{"formula": "SrMg2Ti2O7", "sg": "Imm2", "case": "at 4 GPa", "xc": "GW (G₀W₀@PBE)", "computed direct band gap [eV]": 4.738}
{"formula": "InGa2P2As", "sg": "I-4m2", "case": "at 1 GPa", "xc": "PBEsol", "computed direct band gap [eV]": 0.778}
{"formula": "GaAl4P2As3", "sg": "I-4m2", "case": "-0.75% uniaxial strain along [110]", "xc": "HSE06", "computed direct band gap [eV]": 2.252}
{"formula": "MgGa2SiO6", "sg": "I4/m", "xc": "HSE06", "computed direct band gap [eV]": 1.978}